Calculations on NH₂ on an initially clean (110) surface of NiAl (molecular adsorption, coverage 1.08 nm⁻²) with r²SCAN+rVV10 yield a Bader charge on the adsorbate (net, positive for electron loss) of -0.69 e, a Δφ upon adsorption of -0.49 eV and an adsorbate spin magnetic moment from Hirshfeld partitioning (absolute value) of 0.00 μB.

Calculations on CH₃CH₂CH₂CH₂/Ru(0001) with rev-vdW-DF2 yield a Bader charge on the adsorbate (net) of -0.23 e, a ΔΦ (after minus before adsorption) at one adsorbate per 1.02 nm² of -0.82 eV and a highest unscaled harmonic adsorbate frequency ω_max of 3015 1/cm.

Calculations on SiHMe3 adsorbed on Si(110), with one H on each top Si atom (coverage 0.80 per nm², intact) with r²SCAN+rVV10 yield a Bader charge on the adsorbate (net, positive for electron loss) of -0.01 e and an adsorption-induced vacuum level shift of 0.14 eV.

Calculations on adsorbed B atom on F-precovered Ir(211), F precoverage 14.6 × 10¹⁴ cm⁻² (surface cell area 1.09 nm²) with rev-vdW-DF2 (remark: the layer rearranges into a higher form than its reference, and a lower one may exist; an adsorbed state may be short-lived; the layer has a lower arrangement that the search missed) yield a Bader charge on the adsorbate (net) of 0.62 e, a work function shift upon adsorption of -0.31 eV and a highest unscaled harmonic adsorbate frequency ω_max of 654 1/cm.